Calculated properties

When the reaction GeH3CH3(g) → GeH2CH3* + H* (dissociative adsorption) at the two atoms of one dimer (bare Si and bare Si) on otherwise Cl-covered Si(001) with a (2×1) reconstruction (cell cross-section 2.36 nm² parallel to the surface) is calculated with transition-state theory on HSE06-D3(BJ)//r2SCAN+rVV10 with a ωB97M-V cluster correction (remark: r2SCAN+rVV10 missed its lab check on barriers), the log10 of the gas-surface reaction rate in s⁻¹ per free site at a reactant gas pressure of 1 Torr and 600 °C is 4.3, the log10 of the gas-surface reaction rate in s⁻¹ per free site at a reactant gas pressure of 1 Torr and 800 °C is 3.9, the log10 of the gas-surface reaction rate in s⁻¹ per free site at a reactant gas pressure of 1 Torr and 1000 °C is 3.6, the common logarithm of the rate constant in s⁻¹ for the adsorbed reactant to cross the barrier at 400 °C is 10.0, the common logarithm of the rate constant in s⁻¹ for the adsorbed reactant to cross the barrier at 600 °C is 10.6 and the common logarithm of the rate constant in s⁻¹ for the adsorbed reactant to cross the barrier at 800 °C is 11.0.
We ran transition-state theory on rev-vdW-DF2//r2SCAN+rVV10 on the reaction O-Hf(C5H5)(NMe2)2* + HCOOH → O-Hf(C5H5)(NMe2)(O2CH)* + HNMe2 (co-reactant's ligand exchange; following O-H* + HfCp(NMe2)3 → O-Hf(C5H5)(NMe2)2* + HNMe2; the grafted Hf is bonded to one O of the surface) on α-cristobalite SiO2(101) surface with a single-silanol density of 4.9 nm⁻² (cell cross-section 1.63 nm² parallel to the surface) (remark: r2SCAN+rVV10 missed its lab check on barriers) and found that its log10 of the gas-surface reaction rate in s⁻¹ per free site at a reactant gas pressure of 1 Torr and 100 °C is 4.5, its log10 of the gas-surface reaction rate in s⁻¹ per free site at a reactant gas pressure of 1 Torr and 200 °C is 3.7, its log10 of the gas-surface reaction rate in s⁻¹ per free site at a reactant gas pressure of 1 Torr and 300 °C is 3.3, its log10 of the gas-surface reaction rate in s⁻¹ per free site at a reactant gas pressure of 1 Torr and 400 °C is 3.0, its common logarithm of the rate constant in s⁻¹ for the adsorbed reactant to cross the barrier at 100 °C is 11.3 and its common logarithm of the rate constant in s⁻¹ for the adsorbed reactant to cross the barrier at 200 °C is 11.4.
We ran transition-state theory on HSE06-D3(BJ)//r2SCAN+rVV10 on the etch step CHF3(g) → CHF2 (on 1 O and 1 Ti) + F (on 1 Ti) (CHF3 breaking its C-F bond) on unmodified anatase TiO2(101) (simulation cell with a 1.16 nm² cross-section parallel to the surface) (remark: not checked against measurements) and found that its log10 of the rate of passing over the activation barrier in s⁻¹ per available site, gas reactant at 1 Torr, 25 °C is -22.2, its log10 of the rate of passing over the activation barrier in s⁻¹ per available site, gas reactant at 1 Torr, 250 °C is -12.0, its log10 of the rate of passing over the activation barrier in s⁻¹ per available site, gas reactant at 1 Torr, 600 °C is -6.3, its lg(k/s⁻¹) at 25 °C, reactant already adsorbed is -18.0, its lg(k/s⁻¹) at 250 °C, reactant already adsorbed is -5.1 and its lg(k/s⁻¹) at 600 °C, reactant already adsorbed is 1.8.
When the etch step (*N)2(*NH)Si(OH) + H2O(g) → (*N)2Si(OH)2···*NH2 (H2O adding across the Si-N back bond (to *NH), with a neighbouring group of the surface as the proton's relay) on NH2/NH-terminated β-Si3N4(0001) (6.0 NH2/nm², 6.0 NH/nm²) (computational cell spanning 1.50 nm² in the surface plane) is calculated with transition-state theory on HSE06-D3(BJ)//r2SCAN+rVV10 with a CCSD(T) cluster correction (remark: r2SCAN+rVV10 missed its lab check on barriers), the log₁₀[r(1 Torr, 25 °C)/s⁻¹] for reaction from the gas phase (r per free site) is -28.3, the log₁₀[r(1 Torr, 250 °C)/s⁻¹] for reaction from the gas phase (r per free site) is -15.7, the log₁₀[r(1 Torr, 600 °C)/s⁻¹] for reaction from the gas phase (r per free site) is -8.9, the log10 of the rate constant in s⁻¹ for passage from the adsorbed state through the TS at 25 °C is -26.0, the log10 of the rate constant in s⁻¹ for passage from the adsorbed state through the TS at 250 °C is -10.2 and the log10 of the rate constant in s⁻¹ for passage from the adsorbed state through the TS at 600 °C is -1.9.